DFT results

Task: estimate the r2SCAN+D4 result for rhombohedral Bi1 Cd1 Te1 (space group No. 166).
Answer: enthalpy of formation -0.27 eV/atom